Calculated properties

compound  symmetry  case  method  remark  result
gaseous RuMe2⁻  -  quartet, anion of: dimethylruthenium  r²SCAN-D4//ωB97X-D3(BJ)  a ground state's spin is unsure  E_el(doublet) − E_el(quartet) -0.07 eV
isolated slab with 6 metal-atom layers built from bulk ferroelectric Pca21 ZrO2 in the (001) orientation  -  polar axis along c, 2 H2O adsorbed on each surface and 1 H⁺ transferred from the positive to the negative surface per 27 Å² cell  r²SCAN+rVV10  not checked against measurements; sensitive to the arrangement of H  E_vac(P+ face) − E_vac(P− face) 0.50 eV
4H-SiC with SiO2 films on its polar faces  -  Si atom (bonded to 3 C at 1.84 to 1.86 Å; 2.1 Å from the defect's centre; 5.8 Å into the 4H-SiC from the interface at the Si face (0001) of 4H-SiC) at a C vacancy with 3 N in place of 3 Si beside it (charge +2; spin moment 1 μB; 3.7 Å into the 4H-SiC from the interface at the Si face (0001) of 4H-SiC) in a stack  HSE06 ΔSCF  atoms' shifts narrowly missed their lab check; one small model of the interface; the mean of any spin-split line; includes a wider rearrangement of the stack; atoms move off their sites; the frozen core made Si's shifts 12% too large in test molecules  Si 2p CLS vs. the mean BE inside defect-free 4H-SiC 0.32 eV
sinoite (disilicon dinitride oxide)  -  hydrogen-fluorine pair (H_i–F_O), charge -1, spin 1/2, about Cs symmetry, nucleus: O with 2 Si at 1.63 Å, 3.66 Å from the atom with the most spin  DD-PBE0 on HSE06 geometries  this charge is never the stable one  a_iso(¹⁷O) -3.60 MHz; electron–nuclear dipolar coupling constant T for ¹⁷O (A∥ = A_iso + 2T) -1.66 MHz; ¹⁷O C_Q -5.11 MHz; Voronoi spin population of the atom 0.009 electrons
AlN (aluminum nitride)  -  carbon on the aluminum site  DD-RSH-CAM  a charge may not be stable; this method missed its lab check on levels  PL FWHM (300 K, hole capture, initial charge 0) 0.82 eV
RuAl(110) with 4.0 Br per nm² on its terrace  -  etch step *AlBr2 + *Br → AlBr3(g) (the Al is an adatom, and takes Br from the terrace), simulation cell with a 1.00 nm² cross-section parallel to the surface  r²SCAN+rVV10  not checked against measurements; r2SCAN+rVV10's magnetism here may be an artefact  E_a 0.09 eV; E_a,overall (largest rise from any state to a later one, incl. desorption) 2.90 eV
bare TiN (100) substrate  -  N atom (bonded to 2 C and Si) of intact adsorbed SiH3(NiPr2), surface concentration Γ = 0.86 nm⁻²  PBEsol ΔSCF on r²SCAN+rVV10 geometries  not checked against measurements; the hole is probably overscreened in this small cell  ΔBE(N 1s) vs. N bonded to 2 C and Si in SiH3(NiPr2)(g) (adsorbate-free surface work function added) -1.61 eV
O3 adsorbed on Ir(111) with an O precoverage of 5.8 nm⁻²  -  1.03 nm² of surface per periodic cell  r²SCAN+rVV10//rev-vdW-DF2  the same calculation in rev-vdW-DF2 missed its lab check on clean surfaces; an adsorbed state may be short-lived; it may split as it lands  ΔE_ads (negative for stable adsorption) -2.88 eV; coverage-induced change in adsorption energy from the clean surface (positive if weaker) 0.19 eV
bare wurtzite ZnO(10-10)  -  ordered monolayer of the thiol C4H10S (R-SH → RS* + H*, R = butyl, H* on a surface anion), 2.98 molecules/nm², 1 per cell  BEEF-vdW on rev-vdW-DF2 geometries  this kind of calculation missed its lab check; such changes were mostly too negative  work function shift ΔΦ on coating (vacuum-level step, excluding band bending) -1.43 eV
amorphous indium-gallium oxide (2:1 In:Ga)  -  O atom (bonded to 3 In and 1 Ga at 1.97 to 2.25 Å), quenched structure 2, no defects  r2SCAN meta-GGA  such values missed their lab check; a learned potential made the glass  C_Q(¹⁷O) 2.28 MHz; EFG tensor asymmetry 0.58
electron-impact fragmentation of SiBr4 gas into the cation SiBr3⁺ and the atomic anion Br⁻  -  -  B2GP-PLYP-D3(BJ)//ωB97X-D3(BJ)  not checked against measurements  thermochemical reaction threshold ΔE(0 K) 8.04 eV
α-quartz SiO2  P3221  N on O's site next to S on O's site, charge -1, atom: Si with 1 N at 1.61 Å, 2 O at 1.65 to 1.66 Å and 1 S at 2.14 Å, 1.6 Å from the defect  r2SCAN meta-GGA  -  ground-state partial charge on silicon from Bader analysis 3.07 e; Δq_Bader(Si) relative to the pristine bulk -0.16 e
the reaction CH3CH2C* → CH3CHC* + H* on Ni(111)  -  -  harmonic transition-state theory on rev-vdW-DF2  this method missed its lab check on barriers  base-10 logarithm of the forward reaction rate constant in s⁻¹ at 200 °C 5.6; base-10 logarithm of the forward reaction rate constant in s⁻¹ at 300 °C 6.9; base-10 logarithm of the forward reaction rate constant in s⁻¹ at 400 °C 7.8; log10 of the reverse reaction rate per site in s⁻¹ at unit coverages and 300 °C 7.0
a-InGaZnO4 (cooling rate 270 K/ps)  -  O atom (bonded to 2 In and 1 Zn; 2.13 Å from the defect) at an O vacancy (charge +2; the missing O was bonded to 1 In and 3 Zn; nearest metals Zn at 1.9 Å, Zn at 2.1 Å, In at 2.6 Å, Zn at 2.9 Å and Ga at 3.3 Å)  LAK on r²SCAN geometries  such values missed their lab check; a learned potential made the glass; includes a lasting rearrangement of the glass  C_Q(¹⁷O) 5.33 MHz
rutile TiO2 with 1 Al for Ti and 1 interstitial H in 8 formula units  -  lowest arrangement found, (001) film at 0% biaxial strain, space group P1, the ideal rutile cell's axes a ≤ b  r²SCAN+rVV10  not checked against measurements; undoped rutile TiO2 comes out much too soft; includes local shifts around the defects  average Ti polar off-centering along a 0.041 Å; site-averaged Ti polar displacement δ_b 0.003 Å; average polar displacement of Ti along c 0.048 Å; ionic contribution to the polarization based on formal charges 10.6 μC/cm2
beta-silicon nitride  -  phosphorus-phosphorus pair (P_Si–P_Si), charge +1, spin 1/2, about C1 symmetry, nucleus: Si with 4 N at 1.72 to 1.73 Å, 2.89 Å from the atom with the most spin  DD-PBE0 on HSE06 geometries  this charge is never the stable one; the isotropic part lacks core polarization  isotropic HFCC of ²⁹Si -73.8 MHz; ²⁹Si dipolar hyperfine coupling T (A∥ = a_iso + 2T) -4.97 MHz
monoclinic hafnia  -  sulfur-nitrogen pair (S_O–N_O), charge +1, on the O site with 3 Hf at 2.04 to 2.14 Å, atom: S with 1 N at 1.72 Å and 5 Hf at 2.42 to 3.27 Å, part of the defect  PBEsol ΔSCF on r²SCAN geometries  such values missed their lab check, which had only other elements  S 2p core-level binding energy shift relative to substitutional S on the O site in charge state 0 2.04 eV
clean (110) facet of W  -  reaction C4H12NSi* + H2O → C4H13NSi + OH* at a full inhibitor layer of bis(dimethylamino)dimethylsilane (bound by SiMe2(NMe2)2 → SiC4H12N* + C2H6N*; 1.3 per nm²), cell footprint 1.48 nm²  optB88-vdW//r²SCAN+rVV10  r2SCAN+rVV10 missed its lab check on layers' densities and losses; the products lie above the transition state  activation barrier relative to the adsorbed state 0.26 eV; apparent activation energy relative to the separated reactants 0.07 eV
interstitial O in amorphous Ga2O3  -  at a site where it rests at charge 0 as a peroxide ion, with O bonded to Ga at 1.86 Å, Ga at 2.16 Å, and O bonded to Ga at 1.90 Å, Ga at 2.16 Å, Fermi level at the conduction band minimum, against ½O2  DD-PBE0  a learned potential made the glass; not checked against measurements, and a related check on crystals missed; a single hole may be bound too weakly; one site in one model  charged-state formation energy (q = -1) -0.34 eV
Si0.5Ge0.5(100)-2×1 with 1 ML of H (one on every dimer atom)  -  Hf atom (bonded to 4 Cl and H) of intact adsorbed HfCl4, surface concentration Γ = 0.82 nm⁻²  PBEsol ΔSCF on r²SCAN+rVV10 geometries  not checked against measurements; one random arrangement of the alloy; less sure, as electrons probably drifted into a level that the hole pulls down; less sure for a transition metal in a compound  XPS chemical shift of Hf 4f7/2 vs. Hf bonded to 4 Cl in HfCl4(g) -1.98 eV
the gas-phase ion-pair formation e⁻ + ZnEt(SiMe3) → ZnEt⁻ + SiMe3⁺ + e⁻  -  -  r²SCAN-D4//ωB97X-D3(BJ)  not checked against measurements  thermochemical reaction threshold ΔE(0 K) 8.25 eV
fragmentation CHNH2(a) → NH2(a) + CH(a) on (210)-oriented TiSi with silicon termination (axis convention b < c < a)  -  -  harmonic transition-state theory on rev-vdW-DF2  this method missed its lab check on barriers  base-10 logarithm of the forward reaction rate constant in s⁻¹ at 200 °C 2.6; base-10 logarithm of the forward reaction rate constant in s⁻¹ at 300 °C 4.6; base-10 logarithm of the forward reaction rate constant in s⁻¹ at 400 °C 6.0; log10 of the reverse reaction rate per site in s⁻¹ at unit coverages and 300 °C 2.6
a free-standing (111) film of 2 cation layers cut from cubic (fluorite, Fm-3m) CeO2  -  bare  r²SCAN+rVV10  not checked against measurements  average cation Bader charge in cation layer 1 from the surface (averaged over both surfaces) 2.37 e
initially bare Ge(100), with buckled dimers (p(2×2)), after adsorbing 6.3 Br per nm²  -  reaction HBr(g) → Br(surface) + 1/2 H2(g), 1.28 nm² cell  rev-vdW-DF2//r²SCAN+rVV10  r2SCAN+rVV10 missed its lab check on metals  average reaction energy from zero to this coverage -1.27 eV